r2SCAN+D3(BJ)-ATM predicts that monoclinic Lu<sub>3</sub>ScN<sub>2</sub>O<sub>3</sub> (Cm) has a mean electron effective mass of 0.81 m_e. PBEsol predicts that Cs2AuCl (P4/mmm) has a mean electron effective mass of 0.34 m_e. PBEsol predicts that ScBi2S4Br (C2/m) (remark: doubtful: it relaxed to a cell whose proportions differ from the given one's by over 8%) has a mean electron effective mass of 0.22 m_e. PBEsol predicts that Rb3K2AgBi2 (R-3m) (remark: doubtful: the gap is so narrow that the bands may be inverted) has a mean electron effective mass of 0.11 m_e. r2SCAN gives MgLu2SiO6 (R-3) a mean electron effective mass of 0.43 m_e. HSE06 gives monoclinic La<sub>5</sub>LuBi<sub>2</sub>O<sub>6</sub> (Cm) a mean electron effective mass of 1.37 m_e. vdW-DF-cx+U gives AlGaTa2O8 (Cm) (remark: doubtful) a mean electron effective mass of 1.34 m_e. rMGGAC gives trigonal Ga<sub>2</sub>B<sub>4</sub>As<sub>3</sub>Sb<sub>3</sub> (P3m1) a mean electron effective mass of 0.20 m_e. PBEsol gives Rb2LiIrI2Br4 (C2/m) (remark: doubtful) a mean electron effective mass of 1.05 m_e. PBEsol predicts that orthorhombic BaSr<sub>3</sub>H<sub>4</sub>As<sub>4</sub> (Imm2) has a mean electron effective mass of 0.56 m_e. r2SCAN+rVV10+SOC gives rhombohedral CaBi<sub>2</sub>S<sub>4</sub> (R-3m) a mean electron effective mass of 0.31 m_e. r2SCAN+SOC gives orthorhombic Cs<sub>2</sub>NaLiZn<sub>2</sub>Se<sub>4</sub> (C222) a mean electron effective mass of 0.23 m_e. N12 predicts that orthorhombic FrCs<sub>3</sub>I<sub>4</sub> (Cmmm) has a mean electron effective mass of 0.35 m_e. PBEsol predicts that orthorhombic Ag<sub>3</sub>TaSe<sub>2</sub>Te<sub>2</sub> (Cmm2) (remark: doubtful) has a mean electron effective mass of 0.99 m_e. TASK gives trigonal Ga<sub>5</sub>AlP<sub>4</sub>As<sub>2</sub> (P3m1) a mean electron effective mass of 0.29 m_e. PBEsol predicts that trigonal ScInAlN<sub>3</sub> (P-3m1) has a mean electron effective mass of 0.40 m_e.